DFT results

ullmannite-type IrSbSe [P213], (001) slab, film thickness 6.2 Å; vdW-DF-cx; VBM depth below vacuum 4.86 eV